| formula | space group | method | remark | hole mass (harmonic mean over directions) [m_e] |
|---|---|---|---|---|
| KSbS2 | R-3m, No. 166 | DFT (LDA) | doubtful | 1.312 |
| BSbO4 | P3121, No. 152 | DFT-PBE | doubtful | 3.076 |